Calculated properties

According to PBEsol, a single Ir adatom at a densely packed step edge of Al(100) (remark: the same calculation in r2SCAN+rVV10 missed its lab check on barriers; the adatom is metastable, as it's lower once it enters or rearranges the surface; it may sink or react before it hops) has a diffusion barrier for hopping along the lower step edge of 0.928 eV.